CaMg2Rh2 (space group P4/mbm) | r2SCAN | CIELAB lightness L* 77 | CIE 1976 a* coordinate -2 | b* 2 | C*ab 3
Cu5Al (space group C2/m) | r2SCAN | CIELAB lightness L* 87 | CIE 1976 a* coordinate 7 | b* 25 | C*ab 26
LaCuGa (space group P-6m2) | r2SCAN | CIELAB lightness L* 75 | CIE 1976 a* coordinate 4 | b* -1 | C*ab 4
Nb6RhC4 (space group Cmcm) | r2SCAN | CIELAB lightness L* 78 | CIE 1976 a* coordinate 0.00 | b* 6 | C*ab 6
La4Rh2I (space group R-3m) | r2SCAN+rVV10 | CIELAB lightness L* 69 | CIE 1976 a* coordinate 1 | b* -1 | C*ab 1
YHf2Ga4 (space group I4/mmm) | r2SCAN | CIELAB lightness L* 74 | CIE 1976 a* coordinate -2 | b* -3 | C*ab 4
Fe3Au2 (space group I4/mmm) | r2SCAN | CIELAB lightness L* 81 | CIE 1976 a* coordinate 3 | b* 3 | C*ab 4
Ag3GeTe4 (space group I-42m) | r2SCAN+rVV10 | CIELAB lightness L* 53 | CIE 1976 a* coordinate 4 | b* -8 | C*ab 9
MgSn3Te4 (space group P4/mmm) | r2SCAN+rVV10 | CIELAB lightness L* 82 | CIE 1976 a* coordinate 11 | b* 0.00 | C*ab 11
ScTiFe4 (space group F-43m) | r2SCAN | CIELAB lightness L* 82 | CIE 1976 a* coordinate 2 | b* 6 | C*ab 7
Sb4PTe7 (space group P-3m1) | r2SCAN+rVV10 | CIELAB lightness L* 90 | CIE 1976 a* coordinate -1 | b* -3 | C*ab 3
ScCrRu2C (space group P4/mmm) | r2SCAN | CIELAB lightness L* 77 | CIE 1976 a* coordinate 4 | b* -1 | C*ab 4
LaScMg2Ag4 (space group R-3m) | r2SCAN | CIELAB lightness L* 81 | CIE 1976 a* coordinate -3 | b* 6 | C*ab 7
AuSbSe (space group Pm) | r2SCAN | CIELAB lightness L* 82 | CIE 1976 a* coordinate 1 | b* 1 | C*ab 2
Ca3Ag2Si4 (space group C2/m) | r2SCAN | CIELAB lightness L* 70 | CIE 1976 a* coordinate 1 | b* -2 | C*ab 2
GeIrS4 (space group C2/m) | r2SCAN+rVV10 | CIELAB lightness L* 60 | CIE 1976 a* coordinate -4 | b* -7 | C*ab 8